C7H5Br2NO2 [P-1, #2], uniaxial strain ∥ [010]: +2%, transverse dimensions constant by mBEEF => calculated band gap 3.01 eV